Calculated properties

## BaAuO₂ [#194]
GGA-PBEsol results
elastic stiffness c44: 6.40 GPa
ν (Hill average): 0.403
longitudinal sound velocity vl (polycrystalline): 3.140 km s⁻¹
speed of sound (shear waves, polycrystal): 1.268 km s⁻¹
ΘD (elastic): 151.3 K

## TiRh(001) slab [#63], 8.5 Å thick
HISS results
vacuum work function: 4.54 eV

## AgCo₂NiF₈ [#65]
HSEsol results
remark: not the ground state
largest on-site spin moment: 2.850 Bohr magnetons

## Cs2IrClBr5 [I4mm], neutral Cl-on-Br antisite (site 2 of 2), 36-atom cell, from the pure elements
r²SCAN results
remark: doubtful: the cells may be in different spin or electronic states, so their differences needn't come from the stated change
E_form: -0.35 eV